First-principles data

| crystal | symmetry | system | functional | remark | result |
|---|---|---|---|---|---|
| 4H-SiC | P6$_3$mc | Ni interstitial, net magnetization 1 μB (q = +1), 0 μB (q = 0) | DFT-r2SCAN | such barriers missed their lab check, and real ones can be far lower | hole capture barrier E$_b$ (classical, CCD, initial charge state q = 0) 0.00 eV; Marcus hole-capture barrier, q = 0 0.01 eV |
| bixbyite In$_2$O$_3$ | - | oxygen divacancy, total spin moment of 1 μB in the +3 charge state and 0 μB in the +2 charge state, with a metastable structure in the +3 charge state | DFT-HSE06 | one charge is never the lowest (negative U); the pair isn't bound at some charges; from an extrapolated curve; such barriers missed their lab check, and real ones can be far lower | classical electron-capture energy barrier from the crossing of the configuration-coordinate curves, initial charge +3 0.25 eV |
| monoclinic HfO$_2$ | - | H interstitial next to a F dopant on an O site, oxygen site having 3 hafnium neighbours, mean distance 2.08 Å, excess of spin-up over spin-down worth 1 μB at charge +1 and 0 μB at charge 0, charge +1 relaxed to a metastable form | DD-r2SCAN | one charge is never the lowest (negative U); one vibration describes it poorly; the host also self-traps holes; such barriers missed their lab check, and real ones can be far lower | hole capture barrier E$_b$ (classical, CCD, initial charge state q = 0) 0.27 eV; Marcus hole-capture barrier, q = 0 0.05 eV |
| diamond cubic Si | Fd$\bar{3}$m | substitutional Mg, net magnetization 2 μB (q = 0), 1 μB (q = -1) | DFT-HSE06 | the spin is unsure; the carrier changes its orbital on the way; from an extrapolated curve; such barriers missed their lab check, and real ones can be far lower | hole capture barrier E$_b$ (classical, CCD, initial charge state q = -1) 0.41 eV |
| ZnGaInO$_4$ | P2/m | S dopant on an O site, cation-ordered model, O sublattice site surrounded by 1 Ga + 3 In at 2.15 Å on average, spin moment 1 μB at charge +5 and 0 μB at charge +4, higher-energy local minimum at charge +4 | DFT-r2SCAN | it has rearranged away from the named sites; one charge is never the lowest (negative U); an unsure charge correction; one charge would lose its carrier to a band; from an extrapolated curve; such barriers missed their lab check, and real ones can be far lower | classical electron-capture energy barrier from the crossing of the configuration-coordinate curves, initial charge +5 0.18 eV; Marcus electron-capture barrier, q = +5 0.35 eV; Marcus hole-capture barrier, q = +4 0.68 eV |
| alpha-quartz SiO2 | P3221 | As on Si's site next to interstitial H, net spin 1 μB at charge -1 and 0 μB at charge -2, in a metastable form at charge -1 | DD-r2SCAN | one charge is never the lowest (negative U); the pair isn't bound at some charges; one vibration describes it poorly; such barriers missed their lab check, and real ones can be far lower | classical electron-capture energy barrier from the crossing of the configuration-coordinate curves, initial charge -1 0.00 eV; Marcus electron-capture barrier, q = -1 0.00 eV |
| monoclinic ZrO$_2$ | P2$_1$/c | Os dopant on a Zr site, net magnetization 3 μB (q = +1), 2 μB (q = 0) | DFT-r2SCAN | the host also self-traps holes; such barriers missed their lab check, and real ones can be far lower | hole capture barrier E$_b$ (classical, CCD, initial charge state q = 0) 0.77 eV; Marcus hole-capture barrier, q = 0 0.70 eV |
| β-Si$_3$N$_4$ | - | O interstitial next to a H interstitial, total spin moment of 1 μB in the 0 charge state and 0 μB in the -1 charge state, with a metastable structure in the -1 charge state | DFT-r2SCAN | one charge is never the lowest (negative U); such barriers missed their lab check, and real ones can be far lower | classical electron-capture energy barrier from the crossing of the configuration-coordinate curves, initial charge 0 2.11 eV |
| cubic InP | F$\bar{4}$3m | Au dopant on an In site, net magnetization 3 μB (q = +1), 2 μB (q = 0) | DD-r2SCAN | the spin is unsure; from an extrapolated curve; such barriers missed their lab check, and real ones can be far lower | classical electron-capture energy barrier from the crossing of the configuration-coordinate curves, initial charge +1 2.34 eV |
| wurtzite GaN | - | Ga vacancy next to a Sn dopant on a Ga site, net magnetization 2 μB (q = 0), 1 μB (q = -1) | DFT-HSE06 | the carrier changes its orbital on the way; from an extrapolated curve; such barriers missed their lab check, and real ones can be far lower | hole capture barrier E$_b$ (classical, CCD, initial charge state q = -1) 0.48 eV |
| monoclinic Ga$_2$O$_3$ | - | N dopant on an O site, oxygen site having 4 gallium neighbours, mean distance 2.01 Å, excess of spin-up over spin-down worth 1 μB at charge 0 and 0 μB at charge -1, charge 0 relaxed to a metastable form | DFT-HSE06 | the host also self-traps holes; from an extrapolated curve; such barriers missed their lab check, and real ones can be far lower | hole capture barrier E$_b$ (classical, CCD, initial charge state q = -1) 0.09 eV |
| zinc-blende SiGe | F-43m | Mn on Si's site, an ordered alloy, net spin 4 μB at charge -1 and 5 μB at charge -2 | DD-r2SCAN | such barriers missed their lab check, and real ones can be far lower | classical electron-capture energy barrier from the crossing of the configuration-coordinate curves, initial charge -1 0.27 eV; Marcus electron-capture barrier, q = -1 0.27 eV; Marcus hole-capture barrier, q = -2 1.26 eV |